Simulation summary

ωB97M-V//r²SCAN+rVV10 predicts that the reaction Si* + F* + H2(g) → SiH* + HF(g) at a top Si atom (originally bonded to 3 O and 1 F) on amorphous SiO2 surface with an F coverage of 4.1 nm⁻² (1.45 nm² slab cell) (remark: not checked against measurements; one patch of a glass that a learned potential made) has a reaction energy of the ligand's uptake of 1.35 eV.
PBEsol gives polar orthorhombic (Pca21) HfO2 with Gd on 3.12% of the cation sites and Ta on 3.12% of the cation sites (stress-free, one quasi-random Hf30GdTaO64 cell, lowest unconstrained path found for polarization reversal in 32 formula units) (remark: not checked against measurements) a switching barrier of 57.6 meV per formula unit.
r²SCAN+rVV10//rev-vdW-DF2 predicts that SiH3SiH2SiH2 adsorbed on Si-terminated C49-TiSi2(021) (axes a < c < b) (remark: the same calculation in rev-vdW-DF2 missed its lab check) has a formation energy (against SiH4(g) and H2(g)) of -1.23 eV.
scalar-relativistic r²SCAN predicts that the isolated neutral Sb–Au diatomic system (energetically most favorable electronic state identified) has an energy of the next electron configuration found above the lowest (0.4 Å apart) of 0.06 eV, an energy of the next electron configuration found above the lowest (0.6 Å apart) of 0.57 eV, an energy of the next electron configuration found above the lowest (1.2 Å apart) of 0.62 eV, an energy of the next electron configuration found above the lowest (1.3 Å apart) of 0.41 eV and an energy of the next electron configuration found above the lowest (1.6 Å apart) of 0.99 eV.